DFT results

[DFT (PBEsol)] Li8VO6 (R-3), +0.75% biaxial strain in the (0001) plane: magnetic moment = 0.07 Bohr magnetons per atom
[MS2] CoCu (R-3m), -1.5% [11-20] uniaxial strain: magnetic moment = 0.87 Bohr magnetons per atom
[vdW-DF2] FeCo2 (R3m), (10-10) biaxial strain, ε = +3%: magnetic moment = 1.97 Bohr magnetons per atom
[DFT (LDA)] Fe3PdPtNi (P3m1) (remark: doubtful): magnetic moment = 1.58 Bohr magnetons per atom
[DFT (r2SCAN)] Mn2TiO5 (Cmcm): magnetic moment = 1.00 Bohr magnetons per atom
[rVV10] ordered Ge0.5Si0.5CrTe3 (R3), +1.5% shear, axes [1-100] and [11-20]: magnetic moment = 0.60 Bohr magnetons per atom
[DFT (PBEsol)] Ti2CrC2N (I4mm): magnetic moment = 0.21 Bohr magnetons per atom
[DFT (PBE)] monoclinic copper difluoride (P21/c), -3% [001] uniaxial strain (remark: not the ground state; doubtful): magnetic moment = 0.33 Bohr magnetons per atom
[DFT (PBEsol)] VMnAlC (P-6m2): magnetic moment = 0.32 Bohr magnetons per atom
[DFT (r2SCAN)] Co2Ni2Cu (R-3m): magnetic moment = 1.01 Bohr magnetons per atom
[DFT (PBEsol)] Ta3CrSe8, 2D form (remark: doubtful): magnetic moment = 0.13 Bohr magnetons per atom
[DFT (PBEsol)] Bi2TiAlO6 (Amm2), uniaxially strained by +2% along [010], zero transverse strain: magnetic moment = 0.06 Bohr magnetons per atom
[HSEsol] trinickel tellurate (R3): magnetic moment = 0.20 Bohr magnetons per atom
[LDA+U] VTeF2 (P4/mmm), using the TaTeF2 cell parameters: magnetic moment = 0.40 Bohr magnetons per atom
[DFT (PBEsol)] TiVO4 (Pnc2), -1% [001] uniaxial strain: magnetic moment = 0.17 Bohr magnetons per atom
[DFT (PBEsol)] PtPdNi2 (R3m), on the lattice of FePdNi2: magnetic moment = 0.45 Bohr magnetons per atom
[DFT (PBEsol)] CoV2RuO6 (R3): magnetic moment = 0.30 Bohr magnetons per atom
[MS2] rhombohedral lanthanum iron oxide: magnetic moment = 0.00 Bohr magnetons per atom [experimental value: LaFeO3 (orthorhombic perovskite, Pnma): saturation moment per atom = 0.0088 μB (single crystal, in a saturating field, weak ferromagnetic moment of canted antiferromagnet, bulk)]
[DFT (PBE)] Ti2Fe2Hf2Ge5 (Ibam): magnetic moment = 0.00 Bohr magnetons per atom
[WC] Fe2Ga (Cmmm), at 12 gigapascals: magnetic moment = 0.00 Bohr magnetons per atom
[DFT (PBE)] RuCo3 (Cmc21): magnetic moment = 0.99 Bohr magnetons per atom
[hybrid DFT (HSE06)] FePb2TaO6 (Fm-3m), (111) biaxial strain, ε = +2% (remark: doubtful): magnetic moment = 0.50 Bohr magnetons per atom
[DFT (PBEsol)] LaMn3Si2 (P6/mmm), AFM, alternating (0001) planes: magnetic moment = 0.00 Bohr magnetons per atom
[hybrid DFT (HSE06)] VOBr, sheet, +4% biaxial strain in its plane: magnetic moment = 0.67 Bohr magnetons per atom